First-principles data

We ran r2SCAN on Rh(SO<sub>4</sub>)F (P-1) and found that its high-frequency dielectric constant is 4.58, its ionic part of the relative permittivity is 2.38, its optical index n is 2.14, its birefringence Δn is 0.173, its below-gap reflectance is 0.132 and its electronic contribution to the polarizability is 10.6 Å³ per formula unit. We ran r2SCAN on KH<sub>3</sub>PO<sub>3</sub>F (P2<sub>1</sub>/c) and found that its high-frequency dielectric constant is 2.12, its ionic part of the relative permittivity is 2.68, its optical index n is 1.46, its birefringence Δn is 0.029, its below-gap reflectance is 0.035 and its electronic contribution to the polarizability is 7.24 Å³ per formula unit. When BaPtF<sub>6</sub> (barium hexafluoroplatinate) (R-3) is calculated with HSE06, the high-frequency dielectric constant is 2.63, the optical index n is 1.62, the birefringence Δn is 0.070, the below-gap reflectance is 0.056 and the electronic contribution to the polarizability is 9.56 Å³ per formula unit. When Na<sub>3</sub>AlAs<sub>2</sub> (Ibam) is calculated with r2SCAN, the high-frequency dielectric constant is 6.42, the ionic part of the relative permittivity is 8.70, the optical index n is 2.53, the birefringence Δn is 0.247, the below-gap reflectance is 0.188 and the electronic contribution to the polarizability is 22.2 Å³ per formula unit.